Calculated properties

With r2SCAN, we obtain for PbBrF (P4/nmm) a bulk modulus −V(∂P/∂V) of 32.8 GPa.

Calculations on Zr2IrPt3Si4 (P-4m2) with r2SCAN yield a Fermi-level DOS projected onto Zr 4d orbitals (per eV per Zr atom) of 0.32, a Fermi-level DOS projected onto Ir 5d orbitals (per eV per Ir atom) of 0.11, a Fermi-level DOS projected onto Pt 5d orbitals (per eV per Pt atom) of 0.060 and a Fermi-level DOS projected onto Si 3p orbitals (per eV per Si atom) of 0.097.